Crystal  Symmetry  Case  Functional  Remark  Result
ordered CrW0.5Mo0.5N2  P3m1, #156  +1.6% biaxial strain in the (0001) plane  PBE  -  density of states within about 0.4 eV of the Fermi level 0.632 states/eV per atom; energy relative to the unstrained cell 9.334 meV/atom; mean in-plane stress, positive in tension 10.45 GPa
CoCu  Cmmm  -  r²SCAN+rVV10  -  density of states within about 0.2 eV of the Fermi level 0.631 states/eV per atom; mean Fermi velocity 4.530 10⁵ m/s; spin polarisation near the Fermi level -57.31 %; largest spin moment on one atom 1.889 μB
RuNiCo  Imm2  -  PBE  -  density 10.36 g/cm³; mean distance to the nearest neighbour 2.511 Å; lattice constant a 2.588 Å; lattice constant b 3.576 Å; lattice constant c 7.573 Å; mean distance from the Ni site to its 12 nearest neighbours 2.549 Å
KLaTi2O6  P4/mmm  +3% biaxial strain in the (100) plane, other dimensions held  PBE  doubtful  hole mass (harmonic mean over directions) 1.161 m_e